| Compound | Space group | Functional | Remark | Result |
|---|---|---|---|---|
| Ca₃In₂O₆ | No. 139 | LDA | - | direction-averaged hole mass m_h (harmonic mean) 0.907 m₀ |
| PbCd₃Te₄ | No. 8 | LDA | - | direction-averaged hole mass m_h (harmonic mean) 0.454 m₀ |
| LiTiPdGa | F-43m | SOGGA | - | direction-averaged hole mass m_h (harmonic mean) 1.023 m₀; isotropic shear modulus μ (Hill approximation) 72.08 GPa; Hill-averaged Young's modulus 183.2 GPa; C11 179.7 GPa; C12 109.9 GPa |
| Ca₄As₂HBr | No. 166 | PBEsol | - | direction-averaged hole mass m_h (harmonic mean) 0.695 m₀; isotropic shear modulus μ (Hill approximation) 17.84 GPa; Hill-averaged Young's modulus 45.11 GPa; C11 68.67 GPa; C12 27.94 GPa |
| Li2TeS3 | Cc | mBEEF | doubtful | direction-averaged hole mass m_h (harmonic mean) 0.660 m₀ |
| CsK₃Te₂ | No. 115 | TASK | - | direction-averaged hole mass m_h (harmonic mean) 2.578 m₀ |
| CdScAsSe | No. 160 | mBEEF | doubtful | direction-averaged hole mass m_h (harmonic mean) 1.928 m₀ |
| In₃ScAl₂Sb₆ | No. 25 | N12 | - | direction-averaged hole mass m_h (harmonic mean) 0.134 m₀ |
| ScPO₄ | No. 13 | r²SCAN | - | direction-averaged hole mass m_h (harmonic mean) 1.943 m₀ |
| Ba₄RhAsBr₂ | No. 10 | PBEsol | doubtful | direction-averaged hole mass m_h (harmonic mean) 1.077 m₀ |
| YBiO₄ | No. 15 | r2SCAN+rVV10 | - | direction-averaged hole mass m_h (harmonic mean) 3.083 m₀ |
| CsZnSbBr6 | P312 | SCAN+rVV10 | doubtful | direction-averaged hole mass m_h (harmonic mean) 4.901 m₀ |